crystal  system  theory  remark  O 1s core-level binding energy shift relative to the O average in the defect-free film [eV]
non-crystalline InGaZnO₄  O atom (of a hydroxyl; neighbours In at 2.10 Å (which has 5 O), Ga at 2.22 Å (5 O), In at 2.28 Å (7 O); H at 1.011 Å; 1.01 Å from the defect) at interstitial H (charge -1; as a hydroxyl; nearest metals In at 2.4 Å, Zn at 2.5 Å, Ga at 2.6 Å, Zn at 2.9 Å and In at 3.0 Å)  HSE06 ΔSCF on r2SCAN geometries  a learned potential made the glass; the structure isn't a minimum in HSE06; it may ionize in a larger cell; metals trap two of the electrons, and in HSE06 such forms are almost never as stable as charge +1; without the cell's charged background, about 0.2 eV higher per unit of positive charge  0.49